{"compound": "Co diffusion along the Σ13 (31-40)[0001] symmetric tilt grain boundary in hcp Ru", "method": "r2SCAN", "remark": "this method missed its lab check", "activation energy for migration of the Co–vacancy pair on Ru sites along [0001] [eV]": 1.54, "activation energy for migration of the Co–vacancy pair on Ru sites along [5-720] [eV]": 1.92, "Co interstitial(cy) migration barrier along [0001] [eV]": 1.68, "Co interstitial(cy) migration barrier along [5-720] [eV]": 1.89}